Calculated properties

According to DFT (r2SCAN), a Se substitutional on At (2-fold site) in a sheet of At$_{3}$La (on 1 of 24 sublattice sites) (remark: doubtful) has a workfunction of 5.72 eV.